Crystal	Space group	Theory	Unit cell dimension a [Å]	b-axis length [Å]	Length of lattice vector c [Å]
ordered Ta₀.₅Nb₀.₅As₀.₅P₀.₅	Imm2, no. 44	DFT-PBEsol	3.345	3.406	11.44